Computed values

With HSE06 ΔSCF on r2SCAN+rVV10 geometries, we obtain for a surface Hf atom (bonded to 5 O and N, and to Cl of the adsorbate; 1.2 Å below the adsorbate-free surface's top heavy atom) beside intact adsorbed MoO2Cl2 on aminated monoclinic HfO2(001) slab with 3.8 NH2 and 3.8 OH per nm², both in bridge sites (θ = 0.95 nm⁻²) (remark: its lab check passed, but had no case like this; the surface is metastable, as it has a lower form; less sure for a transition metal in a compound) an E_B(Hf 4f7/2) − E_B(substrate Hf 4f7/2) of 0.06 eV.